Simulation summary

Within r2SCAN meta-GGA, HfAgIn2 [P4/mmm] is found to have a states at the Fermi level per eV per atom of its element (Hf 5d) of 0.81, a states at the Fermi level per eV per atom of its element (Ag 4d) of 0.055, a states at the Fermi level per eV per atom of its element (In 5s) of 0.015 and a states at the Fermi level per eV per atom of its element (In 5p) of 0.15.
Within r2SCAN meta-GGA, orthorhombic Fe$_{6}$Ni$_{5}$Pt [Cmmm] is found to have a states at the Fermi level per eV per atom of its element (Fe 3d) of 0.64, a states at the Fermi level per eV per atom of its element (Ni 3d) of 0.39 and a states at the Fermi level per eV per atom of its element (Pt 5d) of 0.22.